| crystal | space group | method | remark | static dielectric constant |
|---|---|---|---|---|
| Rb3Ti2Br9 | Cmc21 | r²SCAN+U+rVV10 and PBEsol+U | has imaginary modes | 8 |
| Nb2Si2O8(SO4) | Cc | r²SCAN | - | 9 |